MACE-MPA-0 (machine-learned potential) run on BaLaZn2In2 intermetallic (space group P-3m1) finished: elastic Debye temperature = 204.0 K
r²SCAN+SOC run on chromium germanide Cr7Ge (space group Pm-3) finished: volume = 11.7 Å³/atom